DFT results

Crystal & Space group & System & Functional & Result & experiment \\
\hline
InGeSe & R-3m & - & HSE & theoretical VBM–CBM gap 1.0 eV & - \\
Mn3CoSi4 & R3 & - & r2SCAN+rVV10 & formation energy -0.4 eV atom⁻¹ & - \\
Mg3Cd2In6 & P-1 & - & r2SCAN+rVV10 & bulk elastic modulus 40 GPa & - \\
Mg2Ge3O8 & C2/m & - & a search for surface states (r2SCAN) & theoretical surface E_g with a semi-local functional 4.04 eV & - \\
FeCo5 & Cmmm & (111) surface & r²SCAN & work function Φ 4.5 eV & - \\
Sc2CO & R-3m & - & RPA on RPBE's orbitals, for r2SCAN's lowest face & surface formation energy calculated within the random-phase approximation (RPA) 1.41 J/m2 & - \\
Zn3WN4 & Pmn2_1 & - & the study of doping limits (r2SCAN+rVV10, against HSE06's band edges) & n-type doping limit below the conduction band minimum 0.46 eV; Fermi-level limit for hole doping, measured upward from the top of the valence band 0.86 eV; max(n-type doping limit below CBM, p-type doping limit above VBM) 0.86 eV & - \\
Sc2V4O9 & P-3c1 & - & HSE & theoretical smallest valence-to-conduction band separation at the same k-point 2.51 eV & - \\
Sc2Ni12P7 & P-6 & (20-21)-oriented surface, without spin polarization & r²SCAN & E_surf 1.5 J/m2 & - \\
LaScNiP2 & P-3m1 & (10-14)-oriented surface, without spin polarization & r²SCAN & work function Φ 3.3 eV & - \\
1T-hafnium disulphide & P-3m1 & - & HSE06+D3 & theoretical VBM–CBM gap 1.6 eV & band gap = 1.96 eV (n-type) \\
Ti2S & Pnnm & - & r²SCAN & shear elastic modulus 92 GPa; E 232 GPa & - \\